DFT results

Crystal  Space group  Theory  Vibrational contribution to the free energy at 50 K [meV/atom]  Vibrational contribution to the free energy at 100 K [meV/atom]  Vibrational contribution to the free energy at 200 K [meV/atom]  Vibrational contribution to the free energy at 298 K [meV/atom]  Vibrational contribution to the free energy at 600 K [meV/atom]  Vibrational contribution to the free energy at 1000 K [meV/atom]
Ca₂N₃Ta  Cmc2₁  r²SCAN  66  64  55  38  -50  -222